Calculations on solid C24H54O3Si3 (SMILES CC(C)(C)[Si]1(C(C)(C)C)O[Si](C(C)(C)C)(C(C)(C)C)O[Si](C(C)(C)C)(C(C)(C)C)O1) (crystal of discrete molecules packed in R-3c, 2 f.u. in the primitive cell) with rev-vdW-DF2 (remark: this method missed its lab check on differences between like compounds; this functional's sublimation energies depend on the pseudopotentials) yield a static sublimation energy (no vibrations) of 152.8 kJ/mol, a sublimation enthalpy at 298 K (estimated as the static energy minus 2RT) of 147.9 kJ/mol, an energy to separate the crystal into unrelaxed molecules of 156.6 kJ/mol and an energy change of a free molecule on relaxing from its shape in the crystal of -3.8 kJ/mol. With PBE0-D4//rev-vdW-DF2, we obtain for the sublimation 1/2 Al2(NHtBu)2Cl4(s) → AlC4Cl2H10N(g) (hypothetical molecular crystal isostructural with its gallium counterpart, space group P21/c, 2 formula units per primitive cell) (remark: the same calculation in rev-vdW-DF2 missed its lab check on differences between like compounds) a static sublimation energy (no vibrations) of 202.9 kJ/mol and a sublimation enthalpy at 298 K of 196.8 kJ/mol. With r²SCAN-D4//rev-vdW-DF2, we obtain for solid Sn(C7H5O2)2 (C7H5O2 has SMILES O=c1cccccc1[O-]) (crystal of discrete molecules packed in P-1, 2 f.u. in the primitive cell) (remark: the same calculation in rev-vdW-DF2 missed its lab check on differences between like compounds) a static sublimation energy (no vibrations) of 136.5 kJ/mol, a sublimation enthalpy at 298 K (estimated as the static energy minus 2RT) of 131.6 kJ/mol and a D4 dispersion part of the static sublimation energy of 78.3 kJ/mol. Calculations on solid Ga(hmds)2(C7H13N)H (C7H13N has SMILES C1CN2CCC1CC2) (crystal of discrete molecules packed in P-1, 2 f.u. in the primitive cell) with r²SCAN+rVV10//rev-vdW-DF2 (remark: the same calculation in rev-vdW-DF2 missed its lab check on differences between like compounds) yield a static sublimation energy (no vibrations) of 146.9 kJ/mol and a sublimation enthalpy at 298 K (estimated as the static energy minus 2RT) of 141.9 kJ/mol. With PBE0-D4//rev-vdW-DF2, we obtain for the sublimation Al2(C3H7S)6(s) → Al2(C3H7S)6(g) (C3H7S has SMILES CC(C)[S-]) (molecular crystal, space group P-1, 1 formula unit per primitive cell, an ordered model of a disordered crystal) (remark: the same calculation in rev-vdW-DF2 missed its lab check on differences between like compounds) a static sublimation energy (no vibrations) of 143.1 kJ/mol, a sublimation enthalpy at 298 K (estimated as the static energy minus 2RT) of 138.1 kJ/mol and a D4 dispersion part of the static sublimation energy of 151.0 kJ/mol. With r²SCAN-D4//rev-vdW-DF2, we obtain for solid Cu(C11H19O2)(C8H18Si2) (C11H19O2 has SMILES CC(C)CC(=O)C=C([O-])C(C)(C)C, C8H18Si2 has SMILES C[Si](C)(C)C#C[Si](C)(C)C) (molecular crystal, space group P21/c, 4 formula units per primitive cell) (remark: the same calculation in rev-vdW-DF2 missed its lab check on differences between like compounds) a static sublimation energy (no vibrations) of 129.4 kJ/mol, a sublimation enthalpy at 298 K of 125.5 kJ/mol and a D4 dispersion part of the static sublimation energy of 93.2 kJ/mol. With r²SCAN+rVV10//rev-vdW-DF2, we obtain for solid Ti(C5H4tBu)2Cl2 (molecular P21 phase with a 2-formula-unit primitive cell) (remark: the same calculation in rev-vdW-DF2 missed its lab check on differences between like compounds) a static sublimation energy (no vibrations) of 148.3 kJ/mol and a sublimation enthalpy at 298 K (estimated as the static energy minus 2RT) of 143.3 kJ/mol. Calculations on solid Ru(C6H8)(C6H6) (C6H8 has SMILES C1=CCCC=C1) (molecular crystal, space group P212121, 4 formula units per primitive cell) with r²SCAN+rVV10//rev-vdW-DF2 (remark: the same calculation in rev-vdW-DF2 missed its lab check on differences between like compounds) yield a static sublimation energy (no vibrations) of 107.2 kJ/mol and a sublimation enthalpy at 298 K of 101.2 kJ/mol.